DFT results

When H5NCl2 (Imm2) (at 4 GPa) is calculated with HSE06+D3, the theoretical E$_{g}$^dir is 7.419 eV.
We ran HSEsol on CaSr$_{2}$As$_{2}$ (P$\bar{3}$m1) and found that its theoretical E$_{g}$^dir is 1.141 eV.
We ran DFT-PBEsol on GaAl$_{2}$BP$_{4}$ (Pmm2) (at 1.5 GPa) and found that its theoretical E$_{g}$^dir is 0.746 eV.
When TlSbF$_{4}$ (C2) (+1% biaxial strain in the (001) plane) is calculated with TASK, the theoretical E$_{g}$^dir is 5.969 eV.